| formula | case | theory | shortest bond length from Ga to the ligand's carboxyl O [Å] | longest bond length from Ga to the ligand's carboxyl O [Å] | bond length from Ga to the ligand's amine N [Å] | shortest bond length from Ga to water [Å] | longest bond length from Ga to water [Å] |
|---|---|---|---|---|---|---|---|
| [Ga(C4H5NO4)(H2O)3]+ in water | octahedral, singlet, ligand bound by 1 amine N and 2 carboxyl O; ligand, in any protonation state: iminodiacetate | B3LYP-D4/C-PCM with no outer waters | 1.945 | 1.951 | 2.073 | 2.011 | 2.057 |